Crystal; Symmetry; Theory; Remark; Total-energy difference E − E_Pnma [meV atom⁻¹]
EuH₂; P4₂/mnm, #136; r2SCAN; doubtful: it includes the strain energy of another functional's geometry; 211.8